Simulation summary

Calculations on ScPTe (No. 129) (using the ScAsTe cell parameters) with SCAN+rVV10 yield a density of electronic states g(E) within roughly 0.2 eV on either side of the Fermi level of 0.375 states/eV per atom.
Calculations on ScRhGe (No. 189) (+1.6% [11$\bar{2}$0] uniaxial strain, lateral dimensions fixed) with vdW-DF2 yield a density of electronic states g(E) within roughly 0.2 eV on either side of the Fermi level of 0.435 states/eV per atom.
Calculations on Y$_2$Mn$_2$Ga$_2$B (No. 12) ((100)-plane biaxial strain: +1%) with PBEsol yield a density of electronic states g(E) within roughly 0.2 eV on either side of the Fermi level of 0.623 states/eV per atom, a strain-induced change in total energy of 2.058 meV per atom and a direction-averaged in-plane stress σ$_{ip}$ (positive for tension) of 1.983 GPa.
Calculations on Ti$_2$Co$_6$B (No. 225) with r2SCAN yield a density of electronic states g(E) within roughly 0.2 eV on either side of the Fermi level of 0.261 states/eV per atom, a spin polarisation of the electronic states near the Fermi level of -81.42 % and a largest single-site spin moment (m$_{max}$) of 0.751 μB.
With r2SCAN+rVV10, we obtain for SnNi$_4$S$_4$ (No. 121) a density of electronic states g(E) within roughly 0.2 eV on either side of the Fermi level of 0.696 states/eV per atom.
With TASK, we obtain for Sc$_2$FeCo$_3$ (No. 166) ((0001)-plane biaxial strain: -0.8%) a density of electronic states g(E) within roughly 0.2 eV on either side of the Fermi level of 0.658 states/eV per atom, a spin polarisation of the electronic states near the Fermi level of -61.12 % and a largest single-site spin moment (m$_{max}$) of 2.619 μB.
With HSE06+D3(BJ), we obtain for TaS$_2$ (No. 136) a density of electronic states g(E) within roughly 0.2 eV on either side of the Fermi level of 0.387 states/eV per atom.
With PBEsol, we obtain for CaMoF$_6$ (No. 166) a density of electronic states g(E) within roughly 0.2 eV on either side of the Fermi level of 0.941 states/eV per atom, a spin polarisation of the electronic states near the Fermi level of 100 % and a largest single-site spin moment (m$_{max}$) of 1.046 μB.
With r2SCAN, we obtain for MnGeSe$_4$ (No. 12) (using the MnGeS$_4$ cell parameters) a density of electronic states g(E) within roughly 0.2 eV on either side of the Fermi level of 0.231 states/eV per atom, a spin polarisation of the electronic states near the Fermi level of 14.51 % and a largest single-site spin moment (m$_{max}$) of 3.042 μB.
Calculations on cubic Nb$_3$Sn (+2.4% [001] uniaxial strain, lateral dimensions fixed) with PBEsol yield a density of electronic states g(E) within roughly 0.2 eV on either side of the Fermi level of 1.300 states/eV per atom, a strain-induced change in total energy of 4.826 meV per atom and a uniaxial stress σ (positive in tension) of 5.008 GPa.
With LDA, we obtain for VAg$_6$In (No. 123) (remark: not the ground state) a density of electronic states g(E) within roughly 0.2 eV on either side of the Fermi level of 0.612 states/eV per atom, a spin polarisation of the electronic states near the Fermi level of 26.57 % and a largest single-site spin moment (m$_{max}$) of 2.304 μB.
With PBEsol, we obtain for BaZnSb2 (P4/nmm) a density of electronic states g(E) within roughly 0.2 eV on either side of the Fermi level of 0.168 states/eV per atom.